Q: What does PBE give for AuSnTeSe [R3m, #160]?
A: The volume is 25.5 Å³/atom.

Q: What does SevenNet-l3i5 (machine-learned potential) give for Ge3Si5 [Cm, #8]?
A: The volume is 21.6 Å³/atom.

Task: estimate the PBE+D3(BJ) result for TiAsCl [P3m1, #156] ((0001) plane strained biaxially by -1%).
Answer: volume 20.1 Å³/atom

Q: What does PBE give for K2Br3 [R-3c] (at 8 GPa)?
A: The volume is 26.8 Å³/atom.

Task: estimate the PBE result for Fe3CoNi2P3 [Amm2, #38].
Answer: volume 11.0 Å³/atom

Task: estimate the PET-OMAD-S (machine-learned potential) result for WMo3 [Cmmm, #65] (ε_[010] = -1.5%, uniaxial).
Answer: volume 15.4 Å³/atom

Task: estimate the PBEsol result for Mg2SSe [P3m1] (at 2 GPa).
Answer: volume 23.9 Å³/atom

Task: estimate the PBEsol result for Hf5CN4 [R-3m, #166] (ε_[0001] = +1%, uniaxial).
Answer: volume 11.6 Å³/atom